Calculated properties

An ordered monolayer of the carboxylic acid C13H10O2 (R-COOH → RCOO* + H*, R = biphenyl-4-yl, H* on a surface anion) on bare m-ZrO$_{2}$($\bar{1}$11) surface (2.25 molecules per nm², 1 per cell) was studied in r2SCAN+rVV10 on rev-vdW-DF2 geometries (remark: not checked against measurements), where its per-molecule reaction energy ΔE$_{r}$ (from the uncoated surface and gaseous reactant, ΔE$_{r}$ < 0 favorable) equals -3.13 eV.